First-principles data

Calculations on Pca21-phase HfO2 with calcium on 3.12% of its cation sites, 1.56% of its O sites vacant to compensate and a further 3.12% vacant without compensation (stress-free, one quasi-random Hf31CaO61 cell) with DFT-HSE06 (remark: not checked against measurements) yield a calculated band gap (counting any defect levels) of 2.4 eV.